Calculated properties

r2SCAN on HSE06 geometries predicts that a boron–nitrogen divacancy in c-BN (charge +1, spin 1/2, about Cs symmetry, nucleus: B with 4 N at 1.52 to 1.58 Å, 1.52 Å from the atom with the most spin, mean of 2 alike) has a nuclear quadrupole coupling constant of ¹¹B of -0.67 MHz and a Voronoi spin population of the atom of -0.006 electrons.